amorphous InGaZnO4 (cooled at 270 K/ps), O atom (bonded to 2 In, 1 Ga and 1 Zn at 1.90 to 2.23 Å), defect-free, quenched sample 1
functional: LAK on r2SCAN geometries
remark: such values missed their lab check; a learned potential made the glass
NQCC C_Q for ¹⁷O: 2.08 MHz